Nb6IrPt (space group Pm-3) by r²SCAN → plasma frequency 3.01 eV, rms Fermi velocity ⟨v_F²⟩^(1/2) 2.49 ×10⁵ m/s, product of resistivity and mean free path 15.6 ×10⁻¹⁶ Ω m²
Ce2EuS2F4 (space group I4/mmm) by r²SCAN → plasma frequency 0.78 eV, rms Fermi velocity ⟨v_F²⟩^(1/2) 0.71 ×10⁵ m/s, product of resistivity and mean free path 109 ×10⁻¹⁶ Ω m², smallest intraband plasma frequency 0.21 eV, ω_p,max 0.94 eV, ρ × λ (best axis) 75.9 ×10⁻¹⁶ Ω m²
Pd6Si5 (space group P21/m) by r²SCAN → plasma frequency 2.86 eV, rms Fermi velocity ⟨v_F²⟩^(1/2) 4.91 ×10⁵ m/s, product of resistivity and mean free path 33.7 ×10⁻¹⁶ Ω m², smallest intraband plasma frequency 1.78 eV, ω_p,max 4.12 eV, ρ × λ (best axis) 18.1 ×10⁻¹⁶ Ω m²
Sr2YPd4Ge3 (space group P-4m2) by r²SCAN → plasma frequency 3.48 eV, rms Fermi velocity ⟨v_F²⟩^(1/2) 4.70 ×10⁵ m/s, product of resistivity and mean free path 19.7 ×10⁻¹⁶ Ω m², smallest intraband plasma frequency 2.34 eV, ω_p,max 3.93 eV, ρ × λ (best axis) 15.2 ×10⁻¹⁶ Ω m²
Mg8Au2Ga (space group C2/m) by r²SCAN → plasma frequency 5.74 eV, rms Fermi velocity ⟨v_F²⟩^(1/2) 9.00 ×10⁵ m/s, product of resistivity and mean free path 14.0 ×10⁻¹⁶ Ω m², smallest intraband plasma frequency 5.45 eV, ω_p,max 6.16 eV, ρ × λ (best axis) 12.2 ×10⁻¹⁶ Ω m²
SrCu2GaSi (space group Imm2) by r²SCAN → plasma frequency 5.10 eV, rms Fermi velocity ⟨v_F²⟩^(1/2) 7.04 ×10⁵ m/s, product of resistivity and mean free path 14.5 ×10⁻¹⁶ Ω m², smallest intraband plasma frequency 4.51 eV, ω_p,max 5.66 eV, ρ × λ (best axis) 13.8 ×10⁻¹⁶ Ω m²
ScCuZnIn (space group F-43m) by r²SCAN → plasma frequency 5.61 eV, rms Fermi velocity ⟨v_F²⟩^(1/2) 8.31 ×10⁵ m/s, product of resistivity and mean free path 13.0 ×10⁻¹⁶ Ω m²
Ti3TaIn2 (space group P4/mmm) by r²SCAN → plasma frequency 2.77 eV, rms Fermi velocity ⟨v_F²⟩^(1/2) 3.79 ×10⁵ m/s, product of resistivity and mean free path 26.0 ×10⁻¹⁶ Ω m², smallest intraband plasma frequency 0.89 eV, ω_p,max 3.33 eV, ρ × λ (best axis) 18.2 ×10⁻¹⁶ Ω m²
YMgRh4 (space group F-43m) by r²SCAN → plasma frequency 4.55 eV, rms Fermi velocity ⟨v_F²⟩^(1/2) 4.60 ×10⁵ m/s, product of resistivity and mean free path 11.6 ×10⁻¹⁶ Ω m²
Ag2Ga5 (space group R-3m) by r²SCAN → plasma frequency 8.26 eV, rms Fermi velocity ⟨v_F²⟩^(1/2) 11.7 ×10⁵ m/s, product of resistivity and mean free path 8.88 ×10⁻¹⁶ Ω m², smallest intraband plasma frequency 6.77 eV, ω_p,max 8.91 eV, ρ × λ (best axis) 7.72 ×10⁻¹⁶ Ω m²
Y2Mo3Ge4 (space group P21/c) by r²SCAN → plasma frequency 1.60 eV, rms Fermi velocity ⟨v_F²⟩^(1/2) 2.33 ×10⁵ m/s, product of resistivity and mean free path 48.7 ×10⁻¹⁶ Ω m², smallest intraband plasma frequency 1.36 eV, ω_p,max 1.72 eV, ρ × λ (best axis) 42.3 ×10⁻¹⁶ Ω m²
Mg6PtIn (space group R-3m) by r²SCAN → plasma frequency 5.67 eV, rms Fermi velocity ⟨v_F²⟩^(1/2) 9.07 ×10⁵ m/s, product of resistivity and mean free path 14.6 ×10⁻¹⁶ Ω m², smallest intraband plasma frequency 5.14 eV, ω_p,max 5.92 eV, ρ × λ (best axis) 13.3 ×10⁻¹⁶ Ω m²